DFT results

Q: What does PBE give for the Ta₂NbC₃(001) surface (Immm) (film thickness 4.7 Å) (remark: doubtful: it includes the strain energy of another functional's geometry)?
A: The surface energy σ is 3.45 J/m².

Task: estimate the PBEsol result for the RuPtGeSi(100) surface (P2₁) (film thickness 9.6 Å) (remark: doubtful: it includes the strain energy of another functional's geometry).
Answer: surface energy σ 1.11 J/m²

Q: What does PBEsol give for the θ-TaN(112̄0) surface (film thickness 10.2 Å)?
A: The ⟨d_NN⟩ is 2.154 Å, the slab thickness d between the centres of the outermost atoms is 8.602 Å and the minimum interatomic distance is 2.048 Å.

Q: What does MACE-MPA-0 (machine-learned potential) give for the MnNbSi₂(001) surface (P2₁) (film thickness 14.3 Å)?
A: The surface energy σ is 1.99 J/m².

Task: estimate the HSE06@PBE result for a (111) slab of diamond (C) (hydrogen-terminated film, 10.3 Å thick).
Answer: electron affinity 0.68 eV

Task: estimate the PBEsol result for Ge substituting for In in InAlS3 (R3c) (1 in 6) (remark: doubtful).
Answer: total spin magnetic moment of the cell 0.196 μ_B and largest local magnetic moment (spin contribution) 0.036 μ_B

Task: estimate the PBE result for the LaNiZnSi(100) surface (Cmmm) (film thickness 6.2 Å).
Answer: near-Fermi-level density of states (DOS, window half-width ≈ 0.2 eV) 0.686 states/eV per atom

Task: estimate the PET-OMAD-S (machine-learned potential) result for neutral Cdᵢ in Cd₄SSe₂Te (Pm) (-1% biaxial strain in the (001) plane of the ordered structure, 32-atom supercell, referenced to the pure elements).
Answer: ΔE_f 1.61 eV

Task: estimate the PBE result for the MnP-type ZrTe(010) surface (film thickness 9.3 Å) (remark: doubtful: it includes the strain energy of another functional's geometry).
Answer: surface energy σ 0.95 J/m²

Q: What does PBE give for a neutral Si vacancy in willemite-II Si3N4 (I-43d) (28-atom cell)?
A: The average outward displacement of the defect's nearest neighbors is 0.137 Å and the max. displacement of host atoms is 0.165 Å.

Task: estimate the LDA result for the (100) surface of Pd5Cu2 (C2/m) (5.5 Å film).
Answer: surface energy σ 2.28 J/m²

Q: What does PBEsol give for the SnGeSi(110) surface (C2/m) (hydrogen-terminated film, 7.9 Å thick)?
A: The theoretical band gap is 1.60 eV.